Simulation summary

| formula | system | method | vibrational wavenumber in the harmonic approximation (mode 1 out of 3, lowest first) [cm^-1] | vibrational wavenumber in the harmonic approximation (mode 2 out of 3, lowest first) [cm^-1] | vibrational wavenumber in the harmonic approximation (mode 3 out of 3, lowest first) [cm^-1] |
|---|---|---|---|---|---|
| gaseous AlCl2 | name: aluminium dichloride | ωB97X-D3(BJ) | 150 | 472 | 583 |